Computed values

Task: estimate the rVV10 result for HfZrSe2Te2 [P2/m].
Answer: V/N 29 A^3/atom

Task: estimate the DFT (PBEsol) result for the (010) surface plane of β-Ga2Se3 [Cc, no. 9] (17.5 Å thin film).
Answer: electron affinity 4.1 eV

Q: What does DFT (PBE) give for the (010) surface of Co2Si [Pnma] (5.6 Å film)?
A: The magnetic moment is 0.6 μB per atom.

Task: estimate the MACE-MPA-0 (machine-learned potential) result for the (100) surface of RbAuI3 [C2/m] (11.7 Å film).
Answer: surface energy per unit area 0.1 J/m²

Task: estimate the DFT (PBEsol) result for the (11-20) surface of CdCrSe2 [R3m] (8.3 Å film).
Answer: mean distance to the closest neighbouring atom 2.494 Å, slab thickness d between the centres of the outermost atoms 6.476 Å and shortest interatomic distance d_min 2.405 Å

Task: estimate the DFT (PBE) result for the (10-10) surface plane of TiAl [P-3m1, no. 164] (7.7 Å thin film).
Answer: surface energy per unit area 1.5 J/m²

Task: estimate the DFT (LDA) result for the (110) surface plane of ScAlN2 [P4/mmm, no. 123] (12.8 Å thin film).
Answer: E_vac − E_VBM 3.9 eV

Task: estimate the PBEsol+D3(BJ) result for a sheet of Bi2TeSSe (remark: doubtful).
Answer: electron affinity 4.8 eV

Q: What does PET-MAD-S 1.6 (machine-learned potential) give for Cu3Al4 [C2/m, no. 12]?
A: The ΔEf is -0.1 eV per atom.

Q: What does rev-vdW-DF2 give for the Sb_Sn defect in TaSn2Se6 [P-3m1, no. 164] (1 of 8 replaced)?
A: The density of electronic states g(E) within roughly 0.4 eV on either side of the Fermi level is 0.304 states/eV per atom.

Q: What does DFT (r2SCAN) give for the (110) surface plane of rock-salt YBi (11.0 Å thin film)?
A: The density of electronic states g(E) within roughly 0.2 eV on either side of the Fermi level is 0.284 states/eV per atom.

Task: estimate the DFT (PBE) result for the (100) surface plane of CsMoFeP2 [I-4m2, no. 119] (3.9 Å thin film) (remark: doubtful).
Answer: electron affinity 3.7 eV

Q: What does DFT (r2SCAN) give for half-Heusler TaFeSb [F-43m]?
A: The ΔEf is -0.2 eV per atom.

Q: What does HSE06@PBE give for a sheet of In2SeS [P3m1] (1 layer) (remark: doubtful)?
A: The E_vac − E_VBM is 6.8 eV.

Task: estimate the DFT (r2SCAN) result for Hf4ZrN5 [Immm, no. 71].
Answer: density of electronic states g(E) within roughly 0.2 eV on either side of the Fermi level 0.279 states/eV per atom

Task: estimate the PET-MAD-S 1.6 (machine-learned potential) result for the neutral H_i defect in chalcopyrite MgSiAs2 (32-site supercell, all Δμ = 0 relative to the elemental phases).
Answer: formation enthalpy 1.1 eV

Task: estimate the HSE06@PBE result for a sheet of In4TeSeS2 (remark: doubtful).
Answer: electron affinity 4.4 eV

Task: estimate the DFT (r2SCAN) result for the neutral Ge_i defect in SnGeSSe3 [P3m1, no. 156] (24-site supercell, all Δμ = 0 relative to the elemental phases) (remark: doubtful: it includes the strain energy of another functional's geometry).
Answer: formation enthalpy 0.6 eV

Task: estimate the DFT (PBEsol) result for Al2Ga2P3As [Amm2].
Answer: ΔEf -0.5 eV per atom

Q: What does DFT (PBEsol) give for the (001) surface plane of high-pressure cubic PdF2 (5.3 Å thin film) (remark: doubtful: the cells may differ in a second way, such as a distortion that only some of them made, so their differences needn't come from the stated change)?
A: The electron affinity is 6.0 eV.

Q: What does DFT (PBEsol) give for the (11-20) surface plane of FeCo5 [P-6m2, no. 187] (7.4 Å thin film)?
A: The E_vac − EF is 4.4 eV.

Task: estimate the DFT (LDA) result for the (100) surface of Mn2Fe3 [C2/m] (3.5 Å film) (remark: doubtful).
Answer: surface energy per unit area 3.8 J/m²

Task: estimate the DFT (r2SCAN) result for the (110) surface plane of pyrite-type NiS2 [Pa-3, no. 205] (5.9 Å thin film) (remark: doubtful: it includes the strain energy of another functional's geometry).
Answer: surface energy per unit area 0.6 J/m²

Q: What does DFT (LDA) give for the (0001) surface plane of alpha-Ti [P63/mmc, no. 194] (20.4 Å thin film)?
A: The E_vac − EF is 4.7 eV.
When it is measured, the work function is 4.45 eV (hcp, (0001) face).

Task: estimate the DFT (PBE) result for a thin film exposing the (110) face of TiO2 (thickness ≈ 8 Å, Se substituted for the outermost O).
Answer: theoretical band gap 0.0 eV

Q: What does DFT (r2SCAN) give for the (111) surface plane of Ti3Ag [Pm-3m, no. 221] (4.7 Å thin film)?
A: The E_vac − EF is 4.1 eV.

Q: What does DFT (r2SCAN) give for the (100) surface plane of CoNi2Si6 [Immm, no. 71] (5.6 Å thin film)?
A: The E_vac − EF is 5.0 eV.

Q: What does DFT (LDA) give for the (11-20) surface of α-NaFeO2-type SrHfN2 [R-3m] (9.9 Å film)?
A: The surface energy per unit area is 1.7 J/m².

Task: estimate the DFT (PBE) result for HfWC [P3m1].
Answer: density of electronic states g(E) within roughly 0.4 eV on either side of the Fermi level 0.412 states/eV per atom

Q: What does DFT (PBE) give for TaNb6C7 [R-3m]?
A: The density of electronic states g(E) within roughly 0.4 eV on either side of the Fermi level is 0.371 states/eV per atom.

Q: What does MACE-MPA-0 (machine-learned potential) give for GeSc2SeTe3 [Imm2, no. 44]?
A: The ΔEf is -0.9 eV per atom.

Q: What does DFT (PBE) give for the (11-20) surface of RuCoNi [P3m1] (3.9 Å film)?
A: The density of electronic states g(E) within roughly 0.2 eV on either side of the Fermi level is 1.609 states/eV per atom, the DOS spin polarization near EF is -35.82 % and the largest local spin magnetic moment μ_spin is 1.889 μ_B.